Computed values

Ba3CaPt [Pm-3m] by r2SCAN -> ε_2^inter(3 eV) 6.0, ε_2^inter(5 eV) 3.2
PdPtCu2 [P4/mmm] by r2SCAN -> ε_2^inter(3 eV) 10, ε_2^inter(5 eV) 4.8
ordered Ta0.3Nb0.7 [C2/m] by r2SCAN -> ε_2^inter(3 eV) 19, ε_2^inter(5 eV) 24
LiN [Immm] by r2SCAN -> ε_2^inter(0.5 eV) 4.7, ε_2^inter(0.75 eV) 9.2, ε_2^inter(1 eV) 12, ε_2^inter(1.25 eV) 9.2, ε_2^inter(1.5 eV) 11, ε_2^inter(2 eV) 8.2
Ta6Ru5Pt [Immm] by r2SCAN -> ε_2^inter(3 eV) 25, ε_2^inter(5 eV) 13
YScRh2Ga4 [Amm2] by r2SCAN -> ε_2^inter(0.5 eV) 47, ε_2^inter(0.75 eV) 41, ε_2^inter(1 eV) 27, ε_2^inter(1.25 eV) 17, ε_2^inter(1.5 eV) 18, ε_2^inter(2 eV) 15
Zr6PdPt [I4/mmm] by r2SCAN -> ε_2^inter(0.5 eV) 91, ε_2^inter(0.75 eV) 70, ε_2^inter(1 eV) 46, ε_2^inter(1.25 eV) 38, ε_2^inter(1.5 eV) 39, ε_2^inter(2 eV) 23
La2PtCu3As4 [P-4m2] by r2SCAN -> ε_2^inter(3 eV) 13, ε_2^inter(5 eV) 8.4
Zr2TaAl [Pmmm] by r2SCAN -> ε_2^inter(0.5 eV) 36, ε_2^inter(0.75 eV) 32, ε_2^inter(1 eV) 28, ε_2^inter(1.25 eV) 32, ε_2^inter(1.5 eV) 29, ε_2^inter(2 eV) 25
Ta2BC [Cmcm] by r2SCAN -> ε_2^inter(0.5 eV) 50, ε_2^inter(0.75 eV) 31, ε_2^inter(1 eV) 22, ε_2^inter(1.25 eV) 17, ε_2^inter(1.5 eV) 12, ε_2^inter(2 eV) 15
Sc8AsP3Te3 [R-3m] by r2SCAN -> ε_2^inter(3 eV) 12, ε_2^inter(5 eV) 8.4
La2RuZn16 [R3m] by r2SCAN -> ε_2^inter(3 eV) 13, ε_2^inter(5 eV) 8.8